First-principles data

Within rev-vdW-DF2, lithium magnesium manganese oxide (LiMg₆MnO₈) in P4/mmm, #123 ((100) plane strained biaxially by +2%) (remark: doubtful: the average over energy may be far from the value at the Fermi level itself, and can even change the other way) is found to have a spin polarization ratio near the Fermi energy of 45.77 %.